First-principles data

Within PET-OMat-S (machine-learned potential), VMnRuCo in F-43m is found to have a Hill shear modulus of 85.32 GPa, a polycrystalline Young's modulus (Hill) of 226.5 GPa, a C11 of 302.1 GPa, a C12 of 176.7 GPa, a C44 of 104.9 GPa and a Hill-averaged Poisson ratio of 0.327.
Within PET-OMat-S (machine-learned potential), Li2BaCd2SiGe in C2/m is found to have a Hill shear modulus of 25.05 GPa, a polycrystalline Young's modulus (Hill) of 61.72 GPa, a highest zone-center phonon frequency of the computed cell of 321.7 cm⁻¹, a Li2BaCd2Ge2–Li2BaCd2Si2 mixing energy (R-3m endmembers as reference) of 1.160 meV atom⁻¹, a Hill-averaged Poisson ratio of 0.232 and a longitudinal wave speed cL in a polycrystal of 3.817 km s⁻¹.